With HSE06 hybrid DFT, we obtain for calcium manganese oxide (Ca3MnO4) (C2/m) a phonon MFP at 50% of cumulative κ_L at 300 K from the HSE06 Boltzmann transport equation of 7.2 nm and a four-phonon scattering fraction for heat-carrying phonons at 300 K (BTE, HSE06) of 19.0 %.

With r2SCAN meta-GGA, we obtain for inverse perovskite Sc3InN a root-mean-square Fermi speed ⟨v_F²⟩^(1/2) of 3.54 10⁵ m/s, an a-axis plasma frequency of 2.96 eV, an ω_p,b of 2.96 eV and a plasma frequency along the c axis of 2.96 eV.

With an optimally tuned hybrid (PBE-based), we obtain for HfGeO4 (I41/a) a tuned fraction of short-range exact exchange of 27.3 % and a spread Ω of the Wannier function used in the optimal tuning of 1.02 Å².

Calculations on intermetallic KSn (I41/acd) (temperature: 600, carriers: holes, doping: 19) with r2SCAN meta-GGA yield a p-type power factor anisotropy at 600 K (AMSET, best-axis peak over worst-axis value at the same doping) of 2.9, a maximum p-type thermoelectric figure of merit at 600 K (assumed κ_L) of 0.13, a deformation potential constant for holes of 0.6 eV, an ε_inf specified in the AMSET settings of 8.8, a low-frequency dielectric constant used as input to AMSET of 13.2 and an effective POP energy of 13 meV.

Calculations on K2Te3O7 (P-1) with r2SCAN meta-GGA yield a calculated band gap of 3.39 eV.

With HSE06+D3, we obtain for Cu3SbSe3 (Pnma) (remark: with a line 79% as strong at 170 cm⁻¹) a position of the strongest Raman peak (HSE06) of 231 cm^-1.

With r2SCAN meta-GGA, we obtain for Y4TiN4 (I4/m) (remark: the magnetic order is undecided) a net magnetic moment μ of 0.00 μB per atom.

With HSE06 hybrid DFT, we obtain for cadmium beryllium telluride (CdBeTe2) (I-42d) a formation energy per atom of -0.52 eV atom⁻¹.

With r2SCAN meta-GGA, we obtain for a cubic AlN(110) slab (F-43m) an ionization potential of 5.81 eV. As measured, AlN (P63mc) has an ionisation energy of 9.5 eV (air-exposed epitaxial film, unchanged after sputter and anneal, synchrotron ARUPS).

Calculations on Sc2SiTe (I41/amd) with r2SCAN meta-GGA yield a bulk modulus K of 71 GPa.

With r2SCAN+rVV10, we obtain for Pb6WO6(BO3)2 (Cmcm) an average volume per atom of 16.1 Å³ per atom.

With a fit to the RPA's screening (on r2SCAN's bands), we obtain for LiNbO3-type ZnSnO3 an inverse screening length μ of 1.46 Å⁻¹.

Calculations on Ta2SbO6F (Imma) with r2SCAN meta-GGA yield a net magnetic moment μ of 0.00 μB per atom.

Calculations on V2RuC (P63/mmc) with r2SCAN meta-GGA yield a logarithmic average phonon frequency ω_log in r2SCAN of 20.0 meV, a clean-limit London penetration depth (r2SCAN) of 54 nm, a clean-limit coherence length (r2SCAN) of 54 nm, a superconducting gap variation over the Fermi surface (r2SCAN) of 62 % and a λ⟨ω²⟩ (r2SCAN) of 530 meV².

Calculations on YCuTe2 (P2/m) with r2SCAN+rVV10 yield a phononic thermal conductivity κ_ph parallel to the crystallographic a axis at 300 K from the BTE at the r2SCAN level of 1.53 W/mK, a lattice thermal cond. κ_latt ∥ b (T = 300 K, r2SCAN, Boltzmann eq.) of 3.00 W/mK, a κ_ph ∥ c (300 K, BTE, r2SCAN) of 2.14 W/mK, a cutoff MFP giving half of the total lattice thermal conductivity at 300 K by the BTE with the r2SCAN meta-GGA of 43.1 nm, a r2SCAN-BTE orientationally averaged lattice thermal conductivity at 300 K in the isotopically pure limit of 2.23 W/mK and a Γ_4ph/Γ_total of heat-carrying phonons at 300 K (r2SCAN, BTE) of 18.6 %.

Calculations on Bi3SbSe6 (P21/m) with r2SCAN+rVV10 yield a net magnetic moment μ of 0.00 μB per atom.